MACE-MPA-0 (machine-learned potential) gives PdAu(110) [Pm-3m] (11.4 Å film) a surface energy γ of 1.10 J/m^2. EAM (force field) predicts that B33 ZrNi(010) (14.8 Å film) has a surface energy γ of 2.03 J/m^2. DFT (PBE) predicts that the (11-20) surface of Pb3C2Ge [P3m1] (8.0 Å film) has a surface energy γ of 0.47 J/m^2. MACE-MPA-0 (machine-learned potential) predicts that MnP-type chromium phosphide(001) (8.9 Å film) has a surface energy γ of 1.97 J/m^2. PET-OMAD-S (machine-learned potential) gives ZnCdO2(110) [P4/mmm] (6.8 Å film) a surface energy γ of 0.48 J/m^2. RPBE gives IrCoAl2(110) [Fm-3m] (4.1 Å film) (remark: doubtful: it includes the strain energy of another functional's geometry) a surface energy γ of 2.14 J/m^2. r2SCAN meta-GGA predicts that CdZn3S2Se2(11-20) [P3m1] (4.0 Å film) (remark: doubtful: it includes the strain energy of another functional's geometry) has a surface energy γ of 0.30 J/m^2. DFT-LDA gives Ti2AgIn(110) [P4mm] (9.3 Å film) a surface energy γ of 1.46 J/m^2. DFT-LDA predicts that the (110) surface of PbTe [Fm-3m] (4.5 Å film) has a surface energy γ of 0.33 J/m^2. DFT-LDA gives WRh3(0001) [P6_3/mmc] (4.3 Å film) (remark: doubtful: it includes the strain energy of another functional's geometry) a surface energy γ of 2.84 J/m^2. DFT (PBE) gives In5P2As2Sb(100) [Imm2] (4.4 Å film) a surface energy γ of 0.36 J/m^2. PET-OMAD-S (machine-learned potential) gives the (110) surface of SrPdCdGa2 [P4/nmm] (4.4 Å film) a surface energy γ of 0.79 J/m^2.